crystal & symmetry & system & theory & result & experiment \\
\hline
(100) InGaP₂ surface & No. 31 & 8.0 Å film & HSEsol & calculated smallest direct gap 2.601 eV & bulk Ga0.5In0.5P (alloy, F-43m): band gap 1.9 eV (298 K, direct, random alloy (disordered Ga/In)) \\
HfSn₂Se₆ & No. 12 & 2D sheet, 1 layer & HSE06@PBE & ionization potential 6.30 eV & - \\